Simulation summary

Task: estimate the DFT (r2SCAN) result for orthorhombic MnFeCo₂As₂ in No. 26.
Answer: net moment 1.07 μB/atom

Q: What does DFT-PBEsol give for hexagonal Ni₃Co in No. 194 (biaxially strained by +2.4% in the (0001) plane)?
A: The net moment is 0.93 μB/atom.
When unstrained Ni3Co (Fm-3m) is measured, the saturation moment per atom is 0.9 μB (extrapolated to 0 K and infinite field, magnetic induction).

Task: estimate the HSEsol result for La2NiHfO6 in R-3 (remark: not the ground state).
Answer: net moment 0.20 μB/atom

Q: What does DFT (r2SCAN) give for tetragonal NiBeZn₂S₄ in No. 121?
A: The net moment is 0.25 μB/atom.

Task: estimate the DFT (r2SCAN) result for monoclinic Cu₂MnSiS₃Se in No. 8.
Answer: net moment 0.62 μB/atom

Task: estimate the DFT-PBEsol result for monoclinic Fe₃Si₄ in No. 12 (ferromagnetic configuration).
Answer: net moment 0.13 μB/atom

Task: estimate the HSE03 result for Sc5Co4Ge in P4/mmm.
Answer: net moment 0.20 μB/atom

Q: What does hybrid DFT (HSE06) give for BaYMn2O6 in P4/mmm?
A: The net moment is 0.70 μB/atom.